DFT results

At the harmonic transition-state theory on optB88-vdW//rev-vdW-DF2 level, H2O* dissociation into OH* and H* on the Si-terminated C49-TiSi2(021) surface (a < c < b) (remark: the same calculation in rev-vdW-DF2 missed its lab check on barriers; the surface itself rearranges) shows a 200 °C forward rate constant, log10(k/s⁻¹) of 11.8, a 300 °C forward rate constant, log10(k/s⁻¹) of 11.8, a 400 °C forward rate constant, log10(k/s⁻¹) of 11.8, a 300 °C reverse rate constant per site at unit coverages, log10(k/s⁻¹) of 0.1 and a log10 of the reactive sticking coefficient at 300 °C of -0.5.
According to harmonic transition-state theory on optB88-vdW//rev-vdW-DF2, MoCl4* dissociation to MoCl3* + Cl* at the (110) surface of molybdenum (remark: the same calculation in rev-vdW-DF2 missed its lab check on barriers; the barrier may be too low, as DFT didn't follow the whole path; it probably has a faster way to split) has a 200 °C forward rate constant, log10(k/s⁻¹) of 10.4, a 300 °C forward rate constant, log10(k/s⁻¹) of 10.9, a 400 °C forward rate constant, log10(k/s⁻¹) of 11.2, a 300 °C reverse rate constant per site at unit coverages, log10(k/s⁻¹) of 13.1 and a log10 of the reactive sticking coefficient at 300 °C of 0.0.
According to harmonic transition-state theory on rev-vdW-DF2, CH3CH2CH2_ad → CH3CH2CH_ad + H_ad on Al-terminated γ-TiAl (110) (remark: this method missed its lab check on barriers) has a 200 °C forward rate constant, log10(k/s⁻¹) of 6.8, a 300 °C forward rate constant, log10(k/s⁻¹) of 7.7, a 400 °C forward rate constant, log10(k/s⁻¹) of 8.4 and a 300 °C reverse rate constant per site at unit coverages, log10(k/s⁻¹) of 2.5.
According to harmonic transition-state theory on r²SCAN+rVV10//rev-vdW-DF2, CH2CH(C)O* dissociation to CHCH(C)O* + H* at the (211) surface of rhodium (remark: the same calculation in rev-vdW-DF2 missed its lab check on barriers; the slab's lower magnetic state isn't used) has a 200 °C forward rate constant, log10(k/s⁻¹) of 4.7, a 300 °C forward rate constant, log10(k/s⁻¹) of 6.2, a 400 °C forward rate constant, log10(k/s⁻¹) of 7.3 and a 300 °C reverse rate constant per site at unit coverages, log10(k/s⁻¹) of 6.4.
At the harmonic transition-state theory on RPBE//rev-vdW-DF2 level, the reaction Ru(EtCp)(dmpd)* → Ru(cyclo[C(CHCH3)CHCHCHCH])(dmpd)* + H* on Ru(0001) precovered with 7.5 O per nm² (1.59 nm² cell, dmpd: 2,4-dimethylpentadienyl) (remark: the barrier may be too high, as the path starts above the reactants' lowest state; may be too fast, as any rise to the separated fragments isn't counted; the reactant is unbound in this method, so this means little) shows a 200 °C forward rate constant, log10(k/s⁻¹) of 2.9, a 300 °C forward rate constant, log10(k/s⁻¹) of 4.6 and a 400 °C forward rate constant, log10(k/s⁻¹) of 5.9.
According to harmonic transition-state theory on optB88-vdW//rev-vdW-DF2, the elementary step HCO* → CH* + O* on the Ru/Si-terminated (110) surface of RuSi in the CsCl structure type (remark: the same calculation in rev-vdW-DF2 missed its lab check on barriers) has a 200 °C forward rate constant, log10(k/s⁻¹) of 2.5, a 300 °C forward rate constant, log10(k/s⁻¹) of 4.2, a 400 °C forward rate constant, log10(k/s⁻¹) of 5.5 and a 300 °C reverse rate constant per site at unit coverages, log10(k/s⁻¹) of 0.8.
At the harmonic transition-state theory on optB88-vdW//rev-vdW-DF2 level, CH3C(O)2N* dissociation to CH3C(O)N* + O* at the (111) surface of copper (remark: the same calculation in rev-vdW-DF2 missed its lab check on barriers) shows a 200 °C forward rate constant, log10(k/s⁻¹) of 12.3, a 300 °C forward rate constant, log10(k/s⁻¹) of 12.4, a 400 °C forward rate constant, log10(k/s⁻¹) of 12.5 and a 300 °C reverse rate constant per site at unit coverages, log10(k/s⁻¹) of -0.3.
According to harmonic transition-state theory on RPBE//rev-vdW-DF2, the reaction between adsorbed Al(CH3CH(CH2)CH3)3F and adsorbed RhF5 that produces adsorbed Al(CH3CH(CH2)CH3)2F and adsorbed Rh(CH3CH(CH2)CH3)F5 on RhAl(110) terminated by aluminum and rhodium (remark: a lower path, on which other bonds change too, may exist; only an estimate, as no saddle converged; a reactant or product has no intact minimum) has a log₁₀(k_1/s⁻¹), forward step, per site with θ = 1 for each adsorbed reactant, T = 200 °C of -15.4, a log₁₀(k_1/s⁻¹), forward step, per site with θ = 1 for each adsorbed reactant, T = 300 °C of -10.8 and a log₁₀(k_1/s⁻¹), forward step, per site with θ = 1 for each adsorbed reactant, T = 400 °C of -7.5.
At the harmonic transition-state theory on rev-vdW-DF2 level, Cl atom transfer from adsorbed SiClI3 to the Si-terminated TaSi2(10-12) surface, leaving SiI3* (remark: this method missed its lab check on barriers; the path may rise further; only an estimate, as no saddle converged; further bonds break past the saddle) shows a 200 °C forward rate constant, log10(k/s⁻¹) of 10.1, a 300 °C forward rate constant, log10(k/s⁻¹) of 10.5, a 400 °C forward rate constant, log10(k/s⁻¹) of 10.8, a 300 °C reverse rate constant per site at unit coverages, log10(k/s⁻¹) of -1.8 and a log10 of the reactive sticking coefficient at 300 °C of -0.9.
According to harmonic transition-state theory on RPBE//rev-vdW-DF2, the reaction Al(C2H5)(EtCp)* → Al(EtCp)* + C2H5* on Al/Ir-terminated IrAl(110) (remark: a much lower path may exist; no saddle was found on the path) has a 200 °C forward rate constant, log10(k/s⁻¹) of 5.4, a 300 °C forward rate constant, log10(k/s⁻¹) of 7.0, a 400 °C forward rate constant, log10(k/s⁻¹) of 8.2 and a 300 °C reverse rate constant per site at unit coverages, log10(k/s⁻¹) of 2.8.
At the harmonic transition-state theory on RPBE//rev-vdW-DF2 level, Si(CH3)3(OC(CH3)(CHC(CH3)(O)))* dissociation to CH3* + Si(CH3)2(OC(CH3)(CHC(CH3)(O)))* on the (111) facet of iridium (remark: the reactant is unbound in this method, so this means little) shows a 200 °C forward rate constant, log10(k/s⁻¹) of -6.6, a 300 °C forward rate constant, log10(k/s⁻¹) of -3.5 and a 400 °C forward rate constant, log10(k/s⁻¹) of -1.3.
At the harmonic transition-state theory on r²SCAN+rVV10//rev-vdW-DF2 level, the reaction cyclo[CCCHCHCH]* → CHCHCHCC* on Al-terminated θ-CuAl2(001) (remark: the same calculation in rev-vdW-DF2 missed its lab check on barriers; the surface itself rearranges) shows a 200 °C forward rate constant, log10(k/s⁻¹) of -4.7, a 300 °C forward rate constant, log10(k/s⁻¹) of -1.5 and a 400 °C forward rate constant, log10(k/s⁻¹) of 0.7.
According to harmonic transition-state theory on rev-vdW-DF2, the elementary step Ti(NH2)I* → TiI* + NH2* on TiN(100) with mixed N/Ti termination (remark: this method missed its lab check on barriers) has a 200 °C forward rate constant, log10(k/s⁻¹) of -8.3, a 300 °C forward rate constant, log10(k/s⁻¹) of -4.6, a 400 °C forward rate constant, log10(k/s⁻¹) of -2.0 and a 300 °C reverse rate constant per site at unit coverages, log10(k/s⁻¹) of 11.0.
At the harmonic transition-state theory on optB88-vdW//rev-vdW-DF2 level, the surface dissociation step CH3CHCH2* + * → CH3CHCH* + H* on Al/Ni-terminated NiAl(110) (remark: the same calculation in rev-vdW-DF2 missed its lab check on barriers) shows a 200 °C forward rate constant, log10(k/s⁻¹) of 4.7, a 300 °C forward rate constant, log10(k/s⁻¹) of 6.0, a 400 °C forward rate constant, log10(k/s⁻¹) of 7.0, a 300 °C reverse rate constant per site at unit coverages, log10(k/s⁻¹) of 6.4 and a log10 of the reactive sticking coefficient at 300 °C of -8.0.
At the harmonic transition-state theory on optB88-vdW//rev-vdW-DF2 level, the surface reaction SiH3N(C(CH3)(NCH3))(CH3)(ads) → Me-amd(ads) + SiH3(ads) on δ-Ni2Si(100) (Ni termination, b < a < c) (Me-amd: N,N'-dimethylacetamidinate) (remark: the same calculation in rev-vdW-DF2 missed its lab check on barriers; it probably has a faster way to split; only an estimate, as no saddle converged) shows a 200 °C forward rate constant, log10(k/s⁻¹) of 4.6, a 300 °C forward rate constant, log10(k/s⁻¹) of 6.0, a 400 °C forward rate constant, log10(k/s⁻¹) of 7.0, a 300 °C reverse rate constant per site at unit coverages, log10(k/s⁻¹) of 3.6 and a log10 of the reactive sticking coefficient at 300 °C of 0.0.
According to harmonic transition-state theory on r²SCAN+rVV10//rev-vdW-DF2, the reaction SiF2N(CH3)2* → N(CH3)2* + SiF2* on Si-terminated hexagonal MoSi2(10-11) (remark: the same calculation in rev-vdW-DF2 missed its lab check on barriers) has a 200 °C forward rate constant, log10(k/s⁻¹) of 4.6, a 300 °C forward rate constant, log10(k/s⁻¹) of 6.1, a 400 °C forward rate constant, log10(k/s⁻¹) of 7.2 and a 300 °C reverse rate constant per site at unit coverages, log10(k/s⁻¹) of 5.8.